Computed values

PbSnSSe [C2] was studied in PET-OMAD-S (machine-learned potential), where its formation energy equals -0.49 eV per atom. Within DFT (PBE), tetragonal ordered ZnSe$_{0.8}$Te$_{0.2}$ [I$\bar{4}$m2, #119] is found to have a volume of 24.7 Å³ per atom.